- a-InGaZnO4 model prepared by cooling at 270 K/ps, Zn atom (bonded to 4 O; 3.76 Å from the defect) at interstitial H (charge -1; as H on metal; nearest metals Zn at 1.6 Å, In at 2.1 Å, Ga at 2.3 Å, Ga at 2.9 Å and Ga at 3.0 Å): r²SCAN (remark: such values missed their lab check; a learned potential made the glass; usually not the lowest form at this charge) quadrupole coupling C_Q of ⁶⁷Zn 15.8 MHz, field-gradient asymmetry η 0.76
- hydrogenated amorphous silicon carbonitride (SiCN:H) with 39% H (modelled as Si36N22C28H54), reaction Si-H + HCl → Si-Cl + H2 of one molecule with one Si-H bond, at one 1.5 Å bond picked as typical, with the attacked Si bonded to 1 H, 1 N and 2 C, and the leaving H to 1 Si, before the molecule comes: r²SCAN+rVV10 (remark: the glass is a bond-switching model) Bader charge of the attacked Si 2.77 e, Bader charge of the leaving H -0.67 e